Simulation summary

Sc4TaPN4 (space group Immm) | r²SCAN | formation energy: -1.76 eV/atom
LaY2Lu3N6 (space group C2/m) | PBEsol | formation energy: -1.75 eV/atom